orthorhombic RhPt₃Ge₂ (Pmc2₁, no. 26)
functional: r²SCAN
absorptive part of the interband relative permittivity at 3 eV: 16
absorptive part of the interband relative permittivity at 5 eV: 8.6

triclinic Ni₂Ru₃Rh₆ (P1̄, no. 2)
functional: r²SCAN
mean Bader atomic volume of nickel: 10.6 Å3
mean Bader atomic volume of ruthenium: 13.4 Å3
mean Bader atomic volume of rhodium: 13.9 Å3

rhombohedral K₂AgGa₃F₁₂ (R3̄m, no. 166)
functional: r²SCAN
mean Bader atomic volume of potassium: 22.2 Å3
mean Bader atomic volume of silver: 18.6 Å3
mean Bader atomic volume of gallium: 6.4 Å3
mean Bader atomic volume of fluorine: 14.7 Å3

monoclinic SrEu(CN₂)Cl₂ (Cm, no. 8)
functional: r²SCAN
energy offset ΔE to the next same-spin valence band: 0.00 eV